## Ti2Mo2C3 in C2/m
r²SCAN results
⟨d<sub>NN</sub>⟩ (Mo site, 4-fold coordination): 2.113 Å